Task: estimate the PBEsol result for InAlWO6 (space group P-31c).
Answer: V/N 11.0 Å³ per atom

Task: estimate the HSE06 result for Al5Ga2P6As (space group R3m) (at 1 GPa).
Answer: theoretical minimum direct band gap 2.809 eV

Task: estimate the PBEsol result for Ta6FeC3S6 (space group C2/m).
Answer: DOS within ~0.4 eV of EF 0.346 states/eV per atom

Task: estimate the PBEsol result for Ni4AgPdSn8 (space group C2/m).
Answer: V/N 19.1 Å³ per atom

Q: What does HSE06+D3(BJ) give for TaPt3Se8 (space group C2/m) (+1.6% uniaxial strain along [001])?
A: The theoretical Eg is 0.00 eV.

Task: estimate the PET-OMat-S (machine-learned potential) result for elpasolite Cs2NaYBr6 (space group Fm-3m) (+0.8% biaxial strain in the (001) plane).
Answer: strain-induced change in total energy 0.458 meV atom⁻¹ and avg. in-plane stress (+ = tension) 0.234 GPa

Task: estimate the SevenNet-0 (machine-learned potential) result for MnCo2Pt5 (space group Cmmm).
Answer: V/N 14.5 Å³ per atom

Task: estimate the r²SCAN result for ZrNbW4Cr2N4 (space group I4mm) (+2.4% uniaxial strain along [001]).
Answer: theoretical Eg 0.00 eV